Simulation summary

When LuPdAl (space group P-62m) (cell and coordinates from the r²SCAN meta-GGA) is calculated with r2SCAN + SOC, the average carrier speed at the Fermi level is 5.59 ×10⁵ m/s.